{"formula": "Re3B4", "sg": "P63/mmc, no. 194", "case": "neutral rhenium vacancy", "xc": "r²SCAN with the RPA's correction", "RPA-corrected E_vac (least electronegative species) [eV]": 5.26}